DFT results

According to MACE-MPA-0 (machine-learned potential), a (100)-oriented surface of MoRh$_2$Cu (No. 139) (3.8 Å thick) has a specific surface energy of 2.1 J/m2.
At the DFT-PBEsol level, the (112̄0) SrHfB₂C₂ surface (#164) (thickness t = 8.9 Å) shows a mean density of states in a window of roughly ±0.2 eV centred on E$_F$ of 0.354 states/eV per atom.
At the HISS level, a (11$\bar{2}$0)-oriented surface of FrCrSe$_2$ (No. 166) (7.7 Å thick) (remark: doubtful: it includes the strain energy of another functional's geometry) shows a specific surface energy of 0.3 J/m2.
According to hybrid DFT (HSE06), MgScNi (No. 123) has a mean density of states in a window of roughly ±0.2 eV centred on E$_F$ of 0.493 states/eV per atom.
According to DFT (r2SCAN), Ta substituting for Nb in YNb2Al4 (I4/mmm) (1 in 8) has a unit-cell edge length a of 6.887 Å, a lattice parameter c of 5.463 Å, a mean dopant–neighbour distance over the 10 closest atoms of 2.818 Å and a relative change in volume per atom of -0.120 %.
At the DFT-PBEsol level, a neutral vacancy on the Zr sublattice in ZrTi$_3$C$_3$N (No. 160) (32-atom cell, chemical potentials of the pure elements) shows a formation energy of 6.7 eV.
At the Hartree-Fock level, VB$_2$F$_8$ (No. 12) shows a maximum local spin moment of 2.553 μ_B.
According to HSE12, a (100)-oriented surface of Mg$_3$MnO$_4$ (No. 139) (4.3 Å thick) (remark: not the ground state) has a maximum local spin moment of 4.391 μ_B.
At the DFT (LDA) level, a (110)-oriented surface of K₂MnH₆ (potassium manganese hydride) (#225) (thickness t = 5.7 Å) (remark: doubtful: it includes the strain energy of another functional's geometry) shows a specific surface energy of 0.3 J/m2.
At the PET-OMat-S+D3(BJ) (machine-learned potential) level, a substitutional Ga impurity at the In site in beta-InSe (No. 194) (1-in-16 replacement) shows a substitutional energy of 0.0 eV.
According to DFT (r2SCAN), Ga substituting for Al in Sc3CoAl3Sn2 (P31m) (1 in 9) has a mean density of states in a window of roughly ±0.4 eV centred on E$_F$ of 0.418 states/eV per atom.
At the HSEsol level, a (100)-oriented surface of BeCd$_3$Te$_4$ (No. 121) (15.7 Å thick) shows a calculated minimum vertical band gap of 1.383 eV.
At the HSEsol level, Hf$_6$Ni$_2$CO (No. 12) shows a calculated E$_g$ of 0.0 eV.
At the hybrid DFT (HSE06) level, Zr$_2$CoSi$_2$ (No. 12) (remark: doubtful: it includes the strain energy of another functional's geometry) shows a formation energy of -0.9 eV atom⁻¹.
At the DFT-PBEsol level, the (101) surface of Sc5Au4In (P4/mmm) (13.2 Å film) shows a specific surface energy of 1.5 J/m2.
According to DFT-PBEsol, the (100) surface of SrPdSb (I41md) (9.0 Å film) has a specific surface energy of 0.9 J/m2.